Calculated properties

Task: estimate the transition-state theory on optB88-vdW//r²SCAN+rVV10 result for (cyclopentadienyl)tris(dimethylamido)hafnium adsorbed on bare TiC(100) (1.21 nm² cell, gas at 10 Pa) (remark: not checked against measurements).
Answer: log10(θ) at adsorption-desorption equilibrium for the intact molecule, 250 °C, reactions ignored -4.9

Q: What does transition-state theory on HSE06-D3(BJ)//r²SCAN+rVV10 give for the reaction Ge-H* + SiHCl3 → Ge-Cl* + SiH2Cl2 on Ge(100)-(2×1), with one H on each dimer atom (1.28 nm² cell, gas at 10 Pa) (remark: r2SCAN+rVV10 missed its lab check on sticking probabilities)?
A: The Arrhenius activation energy of the reaction from the adsorbed state at 250 °C is 1.37 eV, the log k (base 10, k in s⁻¹) for the surface reaction from the adsorbed state at 250 °C is -0.7, the log10 of the backward rate constant (s⁻¹) at 250 °C is 0.8 and the log10 of the reactive uptake coefficient at 250 °C is -13.3.

Q: What does optB88-vdW//r²SCAN+rVV10 give for the reaction Ru(dmbd)(CO)3 → RuC9H10O3* (in which the surface's O-H bond parts; Ru(dmbd)(CO)3 = tricarbonyl(2,3-dimethylbutadiene)ruthenium) on (-111) facet of monoclinic HfO2 bearing 2.3 terminal and 2.3 bridging hydroxyl (OH) groups per square nanometer (1.31 nm² cell) (remark: not checked against measurements)?
A: The ΔE_rxn (separated reactants → adsorbed products) is -0.87 eV.

Task: estimate the r²SCAN+rVV10 result for the reaction [C3H3N2]* + Ru(tmm)(CO)3 → [C3H3N2]Ru(tmm)(CO)2* + CO (Ru(tmm)(CO)3 = tricarbonyl(trimethylenemethane)ruthenium) at a full inhibitor layer of imidazole (bound by imidazole → C3H3N2* + ½ H2; 4.4 per nm²) on clean Ru(0001) (1.57 nm² cell) (remark: a spectator ligand has slipped on or left its metal; an unconfirmed saddle).
Answer: reacting Ru–N bond distance at the saddle point 2.19 Å and reacting Ru–C bond distance at the saddle point 2.59 Å

Task: estimate the r²SCAN+rVV10 result for the reaction Hf(NMe2)4 → C8H23HfN4* + H* (by C-H scission, on the surface's metal atoms; Hf(NMe2)4 = tetrakis(dimethylamido)hafnium) at a full inhibitor layer of (dimethylamino)trimethylsilane (bound by SiMe3(NMe2) → SiC5H14N* + ½ H2; 1.9 per nm²), less one molecule per cell, on bare cubic-phase TaN(100) with a distortion (1.54 nm² cell) (remark: the ideal slab's distortion is peculiar to this cell).
Answer: Bader atomic charge of the C atom taking part in the reaction, at the transition state 0.10 e and Bader atomic charge of the H atom taking part in the reaction, at the transition state -0.20 e

Task: estimate the optB88-vdW//r²SCAN+rVV10 result for the reaction [C4H9S]* + Ru(tmm)(CO)3 → [C4H9S]Ru(tmm)(CO)2* + CO (Ru(tmm)(CO)3 = tricarbonyl(trimethylenemethane)ruthenium) at a full inhibitor layer of butanethiol (bound by BuSH → C4H9S* + ½ H2; 5.9 per nm²) on bare Cu(100) (1.01 nm² cell) (remark: not checked against measurements; from a constrained structure, not a true saddle).
Answer: transition-state energy relative to the separated reactants 5.92 eV and E_a from the adsorbed state 6.40 eV

Task: estimate the transition-state theory on r²SCAN+rVV10 result for the reaction Mo(CO)6 → Mo(CO)5* + CO* at a full inhibitor layer of iodoethane (bound by EtI → C2H5* + I*; 1.7 per nm²) on bare TiN(100) slab (1.78 nm² cell, gas at 10 Pa) (remark: not checked against measurements; its electronic state is in doubt; the inhibitors move aside, over an unknown barrier; with estimated vibrations).
Answer: Arrhenius activation energy of the reaction from the adsorbed state at 250 °C 0.99 eV, log₁₀ of the Arrhenius prefactor for the surface reaction starting from the adsorbed state, in s⁻¹, at 250 °C 13.1, log k (base 10, k in s⁻¹) for the surface reaction from the adsorbed state at 250 °C 3.5, log10 of the backward rate constant (s⁻¹) at 250 °C 6.2 and log10 of the forward rate per site in s⁻¹ at 250 °C, ignoring the reverse reaction 2.2

Q: What does transition-state theory on optB88-vdW//r²SCAN+rVV10 give for MoF6 adsorbed on a full inhibitor layer of butanethiol (bound by BuSH → C4H9S* + ½ H2; 5.9 per nm²) on clean Mo(110) (1.54 nm² cell, gas at 10 Pa) (remark: not checked against measurements; each molecule is taken to wait as the bound ion; the adsorbed precursor is ionized, so this holds only at about one per cell; with estimated vibrations)?
A: The log10(θ) at adsorption-desorption equilibrium for the intact molecule, 400 °C, reactions ignored is -1.6.